Calculated properties

With rev-vdW-DF2, we obtain for the dissociation of adsorbed BN into adsorbed B and N on Si-terminated tetragonal MoSi2(112) (remark: the surface itself rearranges) a stretched B-N bond length in the TS geometry (bond breaking) of 2.14 Å, a magnitude of the imaginary vibrational wavenumber at the saddle point, slab kept rigid of 321 1/cm, a net Bader charge of the adsorbate at the transition state of -2.72 e and a zero-point energy contribution to the forward activation barrier of -0.05 eV.
Calculations on the surface reaction BN(ads) → B(ads) + N(ads) on Rh(111) with rev-vdW-DF2 yield a stretched B-N bond length in the TS geometry (bond breaking) of 2.08 Å, a magnitude of the imaginary vibrational wavenumber at the saddle point, slab kept rigid of 344 1/cm, a net Bader charge of the adsorbate at the transition state of -0.24 e and a zero-point energy contribution to the forward activation barrier of -0.04 eV.
With rev-vdW-DF2, we obtain for the surface reaction BN(ads) → B(ads) + N(ads) on Al/Sc-terminated Al3Sc(111) (remark: the surface itself rearranges) a stretched B-N bond length in the TS geometry (bond breaking) of 2.23 Å, a magnitude of the imaginary vibrational wavenumber at the saddle point, slab kept rigid of 160 1/cm, a net Bader charge of the adsorbate at the transition state of -3.94 e and a zero-point energy contribution to the forward activation barrier of -0.06 eV.
Calculations on the reaction BHN(C(CH3)(NCH(CH3)2))(CH(CH3)2)* → iPr-amd* + BH* on Cu(111) (iPr-amd: N,N'-diisopropylacetamidinate) with rev-vdW-DF2 yield a stretched B-N bond length in the TS geometry (bond breaking) of 2.40 Å, a magnitude of the imaginary vibrational wavenumber at the saddle point, slab kept rigid of 61 1/cm, a net Bader charge of the adsorbate at the transition state of -0.39 e and a zero-point energy contribution to the forward activation barrier of -0.10 eV.